First-principles data

a-Al0.5B0.5O0.91N0.39/4H-SiC gate stack | r²SCAN with hybrid band edges (remark: a learned potential made the glass; this method failed a lab check: barrier for electrons) | electron injection barrier 1.382 eV
YOF(0001) [R-3m] contacted by HfH2(101) [I4/mmm] | r²SCAN+rVV10 with HSE06 band edges (remark: this method failed a lab check: a barrier's change between two metals on one substrate) | n-type barrier height 1.90 eV | p-type barrier height 4.76 eV